First-principles data

formula	system	method	remark	ΔBE(Hf 4f7/2) vs. Hf bonded to 4 N in Hf(NEtMe)4(g) [eV]
hydroxylated m-HfO2(-111) with terminal and bridging OH coverages of 2.3 and 2.3 nm⁻²	Hf atom (in C9H24HfN3; bonded to 3 N, and to 2 O of the surface) of the adsorbed product of the step O-H* + Hf(NEtMe)4 → O-Hf(NEtMe)3* + HNEtMe, adsorbed at an areal density of 0.76/nm²	HSE06 ΔSCF on r2SCAN+rVV10 geometries	not checked against measurements; the product may have lower forms; less sure for a transition metal in a compound	0.50